Calculated properties

[r²SCAN ΔSCF on HSE06 geometries] a-Al₂O₃-coated a-InGaZn₄O₇, O atom (bonded to 2 Al at 1.85 to 1.98 Å and 2 Zn at 2.03 to 2.05 Å; 2.2 Å from the defect's centre; 0.3 Å into the amorphous Al2O3 from the interface) at an O vacancy (charge +2; 0.1 Å into the amorphous Al2O3 from the interface) in a stack (remark: atoms' shifts narrowly missed their lab check; one small model of the interface; includes a wider rearrangement of the stack): O 1s binding energy shift with respect to the same atom without the defect = 0.95 eV
[r2SCAN] wurtzite gallium(III) nitride (P6₃mc, no. 186), Hᵢ-O_N complex, net spin 1 μB at charge +1 and 0 μB at charge 0, in a metastable form at charge +1 (remark: one charge is never the lowest (negative U); the pair isn't bound at some charges): generalized coordinate change ΔQ, charge states +1/0 = 2.11 amu^½ Å, maximum displacement of any atom between the q = +1 and q = 0 geometries = 0.31 angstrom
[HSE06 on r²SCAN geometries] amorphous In-Ga mixed oxide with a molar In-to-Ga ratio of 3:1, O atom (bonded to 4 In at 2.18 to 2.23 Å), defect-free, quenched sample 7 (remark: such values missed their lab check; a learned potential made the glass): nuclear quadrupole coupling constant C_Q of ¹⁷O = 2.75 MHz
[PBE0-D3(BJ)//ωB97X-D3(BJ)] gas-phase reaction AlH(CH₃)₂ + CH₃SH → Al(CH₃S)(CH₃)₂ + H₂: ΔrH(298 K) = -101.3 kJ/mol